First-principles data

Rh₃Ca₂As [R3̄m, #166], neutral As_Rh, 24-atom simulation cell by DFT-r2SCAN => avg. 1NN radial relaxation around the defect (+ outward, − inward) 0.030 angstrom, maximum host-atom displacement 0.161 angstrom